Calculated properties

1. rhombohedral K3ScBr6 in R3, rhombohedral: r2SCAN+rVV10 calculated minimum vertical gap between the valence and conduction bands 3.88 eV
2. orthorhombic BaPbO2 in Pbcm, orthorhombic: HSE06 calculated minimum vertical gap between the valence and conduction bands 3.28 eV
3. BaYCuTe3 in Cmcm: r2SCAN+rVV10 calculated minimum vertical gap between the valence and conduction bands 1.09 eV
4. rhombohedral Ca3Mg2Sb2Te2 in R-3m, rhombohedral: HSE06 calculated minimum vertical gap between the valence and conduction bands 2.51 eV
5. rhombohedral CsRbO in R-3m, rhombohedral: HSE06 calculated minimum vertical gap between the valence and conduction bands 2.09 eV
6. orthorhombic CsMgInF6 in Imma, orthorhombic: HSE06 calculated minimum vertical gap between the valence and conduction bands 7.02 eV
7. monoclinic PdSnF8 in C2/m, monoclinic: HSE06 calculated minimum vertical gap between the valence and conduction bands 2.95 eV
8. monoclinic Cu2HfBr6 in C2/m, monoclinic: HSE06 calculated minimum vertical gap between the valence and conduction bands 3.25 eV
9. hexagonal tungsten telluride in P6_3/mmc, hexagonal: HSE06+D3 calculated minimum vertical gap between the valence and conduction bands 1.35 eV, ρ_calc 10.57 g cm⁻³, decomposition energy ΔEd (compound minus competing phases) -120 meV per atom [observed: WTe2 (orthorhombic, Pmn21): density = 9.49 g/cm³]
10. rhombohedral ordered CsI0.5Cl0.5 in R-3m, rhombohedral: HSE06 calculated minimum vertical gap between the valence and conduction bands 5.47 eV
11. cubic HfTe3O8 in Ia-3, cubic: HSE06 calculated minimum vertical gap between the valence and conduction bands 5.23 eV
12. hexagonal Ca3GaN3 in P6_3/m, hexagonal: HSE06 calculated minimum vertical gap between the valence and conduction bands 2.14 eV